| Compound | Symmetry | Case | Theory | Remark | Result |
|---|---|---|---|---|---|
| MoNbTa$_{2}$B$_{4}$ | Amm2, orthorhombic | neutral $\mathrm{V_{B}}$ (site 1 of 3), 24-atom supercell | r²SCAN | - | density of states within about 0.4 eV of the Fermi energy 0.258 states/eV per atom |
| Al$_{2}$PtCa (11$\bar{2}$0) surface | R3m, rhombohedral | 8.6 Å thick | LDA | - | density of states within about 0.2 eV of the Fermi energy 0.474 states/eV per atom |
| Sn$_{2}$RbCl$_{5}$ | I4/mcm, tetragonal | $\mathrm{Ga_{Sn}}$, dopant: Ga, 12.5% | mBEEF | - | total spin moment per cell 1.001 Bohr magnetons; largest atomic spin magnetic moment 0.421 Bohr magnetons |
| ZnGePAs | Cc | - | PET-MAD-S 1.6 (machine-learned potential) | - | E$_{form}$ -0.26 eV atom⁻¹ |
| SnFeLa$_{2}$O$_{6}$ (11$\bar{2}$0) surface | R$\bar{3}$, rhombohedral | 5.8 Å thick | r2SCAN+rVV10 | not the ground state | magnetization M 0.40 μB/atom |
| alpha-iron disilicide | - | $\mathrm{Pt_{Si}}$, site fraction 1/16 | r2SCAN+SOC | - | density of states within about 0.4 eV of the Fermi energy 0.300 states/eV per atom |
| Ru2Ir3Zn | P4/mmm | (110) surface, 5.7 Å film | HSEsol | - | theoretical bandgap energy 0.00 eV |
| CeO | Fm-3m | - | GAM | - | density of states within about 0.2 eV of the Fermi energy 3.598 states/eV per atom; ⟨v$_{F}$⟩ 0.728 10⁵ m/s |
| Sc$_{4}$AsSe$_{4}$ (110) surface | I4/m, tetragonal | 12.0 Å thick | r²SCAN | - | work function 3.75 eV |
| ScGe$_{2}$TaO$_{8}$ | I$\bar{4}$m2, tetragonal | neutral $\mathrm{H_{i}}$, 24-site supercell, all Δμ = 0 relative to the elemental phases | LDA | doubtful: it includes the strain energy of another functional's geometry | defect formation enthalpy ΔH$_{f}$ 1.49 eV |
| CdTlRbSe$_{2}$ | C2/m, monoclinic | - | PBEsol+D3(BJ) | - | hole effective mass m$_{h}$* harmonically averaged over directions 0.956 m0 |
| GaSc$_{2}$F$_{9}$ | P$\bar{3}$m1, trigonal | - | HSE | doubtful: it includes the strain energy of another functional's geometry | mixing energy relative to ScF$_{3}$ and GaF$_{3}$ in the Pm$\bar{3}$m structure -7.721 meV per atom |
| 6H-FeBaO$_{3}$ | P6$_{3}$/mmc, hexagonal | $\mathrm{Rh_{Fe}}$ (site 1 of 2), site fraction 1/6 | r2SCAN+rVV10 | - | density of states within about 0.4 eV of the Fermi energy 0.261 states/eV per atom; DOS spin polarization near E$_{F}$ -25.31 %; total spin moment per cell 19.02 Bohr magnetons; largest atomic spin magnetic moment 3.801 Bohr magnetons |
| Mg$_{5}$P$_{8}$ | C2/m, monoclinic | $\mathrm{Be_{Mg}}$ (site 3 of 3), site fraction 1/20 | r²SCAN | - | unit cell dimension a 6.368 angstrom; lattice constant b 11.12 angstrom; lattice constant c 7.003 angstrom; relative change in volume per atom -0.848 % |
| RbLiZnO2 | I-4m2 | (100) surface, 7.0 Å film | HSE | - | theoretical bandgap energy 3.12 eV |
| Fe3Ga2 | R-3m | (10-11) surface, 13.5 Å film | PET-OMat-S (machine-learned potential) | - | E$_{surf}$ 1.54 J/m2 |
| MgSiPAs | I2$_{1}$2$_{1}$2$_{1}$, orthorhombic | $\mathrm{Te_{As}}$, site fraction 1/10 | HSE | - | theoretical widest band gap in the vicinity of the Fermi level 1.818 eV; theoretical E$_{LUMO}$ − E$_{HOMO}$ 0.000 eV |
| InClBr$_{2}$ | P1, triclinic | $\mathrm{Te_{Cl}}$ (site 2 of 2), site fraction 1/8 | r2SCAN+D3(BJ) | - | unit cell dimension a 6.644 angstrom; lattice constant b 6.669 angstrom; lattice constant c 6.724 angstrom; avg. dopant–NN distance (2 neighbors) 2.847 angstrom; relative change in volume per atom 1.683 % |
| Ca2Pd3Sb2 | C2/m | (100) surface, 9.9 Å film | HSE | - | theoretical bandgap energy 0.00 eV |
| Zn$_{2}$CdMgO$_{4}$ | I$\bar{4}$, tetragonal | $\mathrm{Cu_{Cd}}$, site fraction 1/5 | HSE | doubtful: it includes the strain energy of another functional's geometry | substitution energy 1.26 eV |
| CuYS$_{2}$ (11$\bar{2}$0) surface | P3m1, trigonal | 3.9 Å thick | HSE | - | theoretical bandgap energy 3.15 eV |
| AuAgNb$_{10}$ | C2/m, monoclinic | - | optB88-vdW | - | theoretical bandgap energy 0.00 eV |
| Y5P4S | I4/m | - | SevenNet-0 (machine-learned potential) | - | E$_{form}$ -1.76 eV atom⁻¹ |
| Ba$_{4}$As$_{2}$O (100) surface | I4mm, tetragonal | 5.1 Å thick | r²SCAN | - | electron affinity 1.21 eV |